DFT results

| compound | symmetry | case | functional | result |
|---|---|---|---|---|
| Mo2Ag3Co3 | Amm2 | +1.5% uniaxial strain along [010] | DFT (PBEsol) | maximum first-shell bond length around molybdenum 2.832 Å; average transverse strain -0.554 % |
| Mo2Co3Si4 | Imm2 | +3.6% biaxial strain in the (001) plane | r2SCAN meta-GGA | maximum first-shell bond length around molybdenum 2.423 Å; out-of-plane strain ε_⊥ for the (001) orientation -2.776 % |
| MoRu₃Ni₂ | Amm2 | ε_[100] = +1%, uniaxial | r2SCAN meta-GGA | maximum first-shell bond length around molybdenum 2.734 Å; average transverse strain -0.261 % |
| Ta2MoWSi2C6 | Cm | -1.2% biaxial strain in the (001) plane | r2SCAN meta-GGA | maximum first-shell bond length around molybdenum 2.119 Å; out-of-plane strain ε_⊥ for the (001) orientation 1.087 % |
| B19 MoRh | Pmma | ε_[100] = -2.4%, uniaxial | r2SCAN meta-GGA | maximum first-shell bond length around molybdenum 2.806 Å; average transverse strain 0.708 % |
| MoSeTe | Pm | -1% biaxial strain parallel to (001) | r²SCAN+D3(BJ) | maximum first-shell bond length around molybdenum 2.854 Å; out-of-plane strain ε_⊥ for the (001) orientation 1.200 % |
| Mo₃WO₁₂ | Cm | +1% biaxial strain parallel to (001) | r²SCAN+rVV10 | maximum first-shell bond length around molybdenum 2.183 Å; out-of-plane strain ε_⊥ for the (001) orientation -1.319 % |
| Mo₄WAl | C2/m | +2% biaxial strain parallel to (001) | r2SCAN meta-GGA | maximum first-shell bond length around molybdenum 3.265 Å; out-of-plane strain ε_⊥ for the (001) orientation -1.632 % |
| molybdenum mononitride | Pnma | - | r2SCAN meta-GGA | maximum first-shell bond length around molybdenum 2.228 Å |
| WMoSSe₃ | Pm | ε_[010] = -1.6%, uniaxial | r²SCAN+D3(BJ) | maximum first-shell bond length around molybdenum 2.542 Å; average transverse strain 0.311 % |
| Mo₂Co₅Rh | Amm2 | - | DFT (PBEsol) | maximum first-shell bond length around molybdenum 2.646 Å |
| molybdenum diphosphide | Cmc2₁ | under 6 GPa | r2SCAN meta-GGA | maximum first-shell bond length around molybdenum 2.477 Å; volume change -3.072 % |
| MoPd₄Ag | Pmmm | - | r2SCAN meta-GGA | maximum first-shell bond length around molybdenum 2.771 Å |
| MoAs2 | C2/m | -2% biaxial strain in the (010) plane | r2SCAN meta-GGA | maximum first-shell bond length around molybdenum 3.379 Å; out-of-plane strain ε_⊥ for the (010) orientation 1.576 % |
| MoCr₂C | Cmcm | ε_[100] = -1.5%, uniaxial | r2SCAN meta-GGA | maximum first-shell bond length around molybdenum 2.886 Å; average transverse strain 0.531 % |
| Ti₄Mo₃ | Cm | under 15 GPa | r2SCAN meta-GGA | maximum first-shell bond length around molybdenum 3.236 Å; volume change -7.736 % |